Computed values

Task: estimate the DFT (r2SCAN) result for the Ag₃In–aluminum nitride (101̄0) interface.
Answer: interface energy 1.84 J/m²

Q: What does DFT (r2SCAN) give for the platinum digermanide–aluminum nitride (0001̄) interface?
A: The interface energy is 1.61 J/m².